cadmium zinc tungsten oxide (CdZnW2O8) (#3), uniaxially strained by +1.5% along [010] by LDA -> mean electron effective mass 1.74 electron masses
MoW3S8 (Imm2), +1.6% biaxial strain in the (001) plane by optB88-vdW (remark: doubtful) -> mean electron effective mass 0.61 electron masses
yttrium chloride (Y2Cl3) (#12), (001) in-plane biaxial strain of +3.6%, no out-of-plane cell relaxation by AM05 -> mean electron effective mass 2.32 electron masses
lead bismuth tantalum oxide (Pb2BiTaO6) (#38) by PBEsol -> mean electron effective mass 0.52 electron masses
tin telluride (SnTe) (#194) by r2SCAN -> mean electron effective mass 1.15 electron masses
SnHfSi2O8 (#44), (001) in-plane biaxial strain of +1.6% by r2SCAN -> mean electron effective mass 0.35 electron masses
SnSi5C6 (#146), (0001) in-plane biaxial strain of +1.6%, no out-of-plane cell relaxation by PBE+D3(BJ) (remark: doubtful) -> mean electron effective mass 0.33 electron masses
yttrium aluminum oxide (YAlO3) (#167) by PBEsol -> mean electron effective mass 1.06 electron masses
scandium yttrium oxide (ScYO3) (#161) by mBJ -> mean electron effective mass 2.18 electron masses
SnSi7C8 (Pm) by PBE -> mean electron effective mass 0.35 electron masses
WMoS2Se2 (P-6m2) by optB88-vdW -> mean electron effective mass 0.45 electron masses
Si8CGe7 (#5), (001) in-plane biaxial strain of -0.75% by AM05 (remark: doubtful: the gap is so narrow that the bands may be inverted) -> mean electron effective mass 0.28 electron masses